Formula; Case; Method; Remark; Result
Ru(10-11) carrying a 1,3-cyclohexadiene adlayer; 0.93 nm² cell, chd: 1,3-cyclohexadiene; optB88-vdW//rev-vdW-DF2; not checked against measurements; "mean adsorption energy per adsorbate (negative if bound) (2.2 per nm²) -2.31 eV; mean adsorption energy per adsorbate (negative if bound) (3.2 per nm²) -2.07 eV"
CH2CHCHCH2(ads) on Rh(211); supercell area of 1.07 nm²; rev-vdW-DF2; "at best metastable in rev-vdW-DF2; a forced packing, past saturation"; mean adsorption energy per adsorbate (negative if bound) (4.7 per nm²) -1.41 eV
adlayer of tmeda on Si-terminated NiSi2(111); 1.54 nm² cell, tmeda: tetramethylethylenediamine; r2SCAN+rVV10//rev-vdW-DF2; "not checked against measurements; lies above a mixture of thinner and denser layers in rev-vdW-DF2"; mean adsorption energy per adsorbate (negative if bound) (2.0 per nm²) -1.31 eV
NH3* on Si-terminated PtSi(011) (axis setting b < a < c); supercell area of 1.58 nm²; optB88-vdW//rev-vdW-DF2; not checked against measurements; "mean adsorption energy per adsorbate (negative if bound) (0.6 per nm²) -1.15 eV; mean adsorption energy per adsorbate (negative if bound) (2.5 per nm²) -0.95 eV; mean adsorption energy per adsorbate (negative if bound) (3.8 per nm²) -0.71 eV; mean adsorption energy per adsorbate (negative if bound) (5.1 per nm²) -0.55 eV"